Calculated properties

Calculations on the zirconium vanadium carbide Zr₃VC₄ (Pm3̄m) with DFT-PBEsol yield a density of states N(E) averaged over approximately E_F ± 0.2 eV of 0.340 states/eV per atom, a Hill shear modulus of 172.8 GPa, a polycrystalline Young's modulus (Hill) of 419.4 GPa, a C11 of 511.6 GPa, a C12 of 110.5 GPa and a C44 of 156.4 GPa. With AM05, we obtain for intermetallic MnPtCo₂Ni₄ (Pmm2) (on the lattice of MnFeCo2Ni4) a density of states N(E) averaged over approximately E_F ± 0.2 eV of 1.561 states/eV per atom, a spin polarisation of the electronic states near the Fermi level of 1.73 % and a maximum site-projected spin moment of 1.991 μ_B.